Simulation summary

Compound & Space group & System & Functional & Surface energy [J/m2] \\
\hline
MgTe & Fm-3m & (311) surface & r2SCAN+rVV10 & 0.55 \\
La$_2$Cu$_7$Al$_3$ & P2/m & (101) slab & DFT-r2SCAN & 1.33 \\
Hf$_3$Cu$_4$Ge$_2$ & P$\bar{6}$2m & (10$\bar{1}$0) slab & DFT-r2SCAN & 2.12 \\
Zr$_3$ZnN & Cmcm & (011) slab & DFT-PBEsol & 1.92 \\